First-principles data

Task: estimate the DFT-HSE06 result for a neutral selenium vacancy defect (VSe) (site 2 of 7) in ordered W₀.₂₅Mo₀.₇₅S₀.₂₅Se₁.₇₅ [P3m1, No. 156] (36-site supercell).
Answer: calculated largest energy gap near the Fermi level 1.087 eV and calculated electronic gap between occupied and empty levels 1.087 eV

Q: What does DFT-r2SCAN give for a neutral phosphorus vacancy defect (VP) in Ta₂BP [P6₃/mmc, No. 194] (32-site supercell)?
A: The density of states within about 0.4 eV of the Fermi energy is 0.264 states/eV per atom.

Task: estimate the DFT-PBEsol result for a neutral Rh vacancy in RhPd7 [Fm-3m] (32-atom cell).
Answer: density of states within about 0.4 eV of the Fermi energy 1.730 states/eV per atom

Q: What does DFT-r2SCAN give for the (112̄0) surface plane of KYO₂ [P6₃/mmc, No. 194] (film thickness 6.9 Å)?
A: The ionization potential is 3.4 eV.